Calculations on the reaction Hf(NEtMe)4 → HfC12H32N4(H)* (in which the surface's O-H bond parts, with what it took from the surface in brackets; Hf(NEtMe)4 = tetrakis(ethylmethylamido)hafnium) at a full inhibitor layer of ethanol (bound by EtOH + OH* → C2H5O* + H2O; 5.9 per nm²), less one molecule per cell, on a-HfO2 (6.7 OH/nm²) (lateral cell area 1.19 nm², under 10 Pa of gas) with transition-state theory on optB88-vdW//r2SCAN+rVV10 (remark: not checked against measurements; an unconfirmed saddle; crowded by its periodic images; one patch of a glass that a learned potential made; with estimated vibrations) yield an activation energy of the reaction from the adsorbed state, from the local Arrhenius slope at 250 °C of 0.66 eV, a log10 of the rate constant from the adsorbed state in s⁻¹ at 250 °C of 5.6 and a log10 of the site-normalized forward reaction rate in s⁻¹ at 250 °C, treating the reaction as irreversible of 0.9.